First-principles data

Within MACE-MPA-0 (machine-learned potential), Rh3Al2Pt22 (P1) (far pair) is found to have an energy of the pair relative to the two isolated defects of 0.280 eV.
A two-dimensional (2D) nanosheet of Mg2Ga2S5 (P-3m1, no. 164) (2 monolayers) was studied in HSE06+D3, where its computed energy band gap equals 2.49 eV.
an In2GaTe2Se(100) slab (Imm2, no. 44) (d_slab = 4.2 Å) was studied in GGA-PBEsol (remark: doubtful), where its DOS near EF (about ±0.2 eV) equals 0.437 states/eV per atom.
Within TPSSh, the neutral oxygen self-interstitial in RbVOBr4 (C2, no. 5) (28-site supercell) is found to have a computed largest energy gap near the Fermi level of 1.391 eV and a computed energy gap between occupied and unoccupied states of 1.391 eV.
Within r²SCAN, a neutral nickel-on-iron antisite defect (next to 5 Co, 6 Fe and 1 Ni) in Mn2Fe3Co4Ni3 (Cm, no. 8) (36-site supercell) is found to have a DOS near EF (about ±0.4 eV) of 0.785 states/eV per atom, a spin polarization P close to the Fermi level of -50.76 %, a total spin moment ms of the cell of 68.42 Bohr magnetons and a maximum spin magnetic moment on a single atom of 3.150 Bohr magnetons.
A neutral rhodium-on-lanthanum antisite defect in La4Rh3 (I-43d, no. 220) (28-site supercell) was studied in GGA-PBEsol, where its DOS near EF (about ±0.4 eV) equals 0.631 states/eV per atom.
Within GGA-PBEsol, an iridium dopant on a copper site in AgCu (R-3m, no. 166) (site fraction 1/16) is found to have a substitution energy of 0.61 eV.
A neutral bromine vacancy defect (6-fold site) in K4GaBr5 (I4, no. 79) (30-site supercell) was studied in HSE, where its avg. 1NN radial relaxation around the defect (+ outward, − inward) equals -0.019 Å and its largest host-atom relaxation distance equals 0.571 Å.
A neutral indium-on-arsenic antisite defect in InGa3As2Sb2 (C2, no. 5) (32-atom supercell, referenced to the pure elements) was studied in HSE (remark: doubtful: it includes the strain energy of another functional's geometry), where its energy of formation equals 2.29 eV.
As measured, undoped Ti2O3 (R-3c) has a band gap of 0.1 eV. Within HSE, a lead dopant on a titanium site (site 2 of 2) in Th2S3-type Ti2O3 (site fraction 1/16) is found to have a computed largest energy gap near the Fermi level of 0.706 eV, a computed energy gap between occupied and unoccupied states of 0.706 eV, a total spin moment ms of the cell of 0.000 Bohr magnetons and a maximum spin magnetic moment on a single atom of 0.657 Bohr magnetons.
Ag4B4TeSSe6 (P1, no. 1) was studied in GW (G0W0 from PBE), where its computed energy band gap equals 2.17 eV.
Within r²SCAN, an antimony dopant on a selenium site (site 2 of 2) in Cd3S2Se (R3, no. 146) (site fraction 1/4) is found to have a total spin moment ms of the cell of 1 Bohr magnetons and a maximum spin magnetic moment on a single atom of 0.252 Bohr magnetons.
a BaMg5Ga2(010) slab (Immm, no. 71) (d_slab = 12.2 Å) was studied in HSE12, where its WF equals 3.24 eV.
The (110) surface of SnSiGe2 (Imm2) (7.8 Å film, hydrogen-capped) was studied in r²SCAN, where its centre-to-centre vertical distance between the film's highest and lowest atoms other than hydrogen equals 7.460 Å and its minimum interatomic distance excluding H atoms equals 2.372 Å.
A mercury dopant on a gallium site in LaRh3Ga2 (P6/mmm, no. 191) (with 5.56% mercury) was studied in HSE (remark: doubtful), where its DOS near EF (about ±0.4 eV) equals 0.376 states/eV per atom.
A neutral phosphorus vacancy defect (site 3 of 4) in Ga5AlP6 (Pmm2, no. 25) (24-atom supercell, referenced to the pure elements) was studied in HSE (remark: doubtful: it includes the strain energy of another functional's geometry), where its energy of formation equals 3.88 eV.
an IrCo7(11-20) slab (R-3m, no. 166) (d_slab = 3.8 Å) was studied in SevenNet-0 (machine-learned potential), where its surface energy γ equals 2.58 J/m2.
Within r2SCAN+SOC, a neutral titanium vacancy defect (site 3 of 4) in Ti8ZnSb2 (P-1, no. 2) (33-atom supercell, referenced to the pure elements) (remark: doubtful: it includes the strain energy of another functional's geometry) is found to have an energy of formation of 1.58 eV.
a Ti2MoCu(110) slab (P4/mmm, no. 123) (d_slab = 8.9 Å) was studied in r²SCAN, where its surface energy γ equals 2.18 J/m2.
an In4PAs3(010) slab (Cm, no. 8) (d_slab = 10.7 Å) was studied in HSE, where its computed energy band gap equals 1.39 eV.
Within MACE-MPA-0 (machine-learned potential), Pd7Al3 (C2/m, no. 12) (remark: without LO-TO splitting) is found to have a top zone-centre optical mode of 289 cm⁻¹.
Within vdW-DF3-opt2, a CaRu2GeAs(100) slab (I4mm, no. 107) (d_slab = 6.3 Å) is found to have a DOS near EF (about ±0.2 eV) of 0.797 states/eV per atom.
A selenium dopant on an oxygen site (next to 2 Al and 1 Ti) in beta-Al2TiO5 (site fraction 1/30) was studied in r²SCAN, where its substitution energy equals 5.87 eV.
A molybdenum dopant on a silicon site (12-fold site) in C49 TiSi2 (with 5% molybdenum) was studied in r²SCAN, where its DOS near EF (about ±0.4 eV) equals 0.354 states/eV per atom.